First-principles data

Compound	Method	Remark	Result
gas-phase reaction TiCl3(NEtMe) → TiCl2(NEtMe) + Cl	r²SCAN-D4//PBE0-D3(BJ)	-	bond dissociation enthalpy at 298 K 429.3 kJ/mol
gas-phase reaction HfH(NMe2)3 → HfH(NMe2)2 + NMe2	PBE0-D3(BJ)	not checked against measurements	bond dissociation enthalpy at 298 K 393.3 kJ/mol; reaction entropy at 298 K and 1 bar 197 J/(mol K)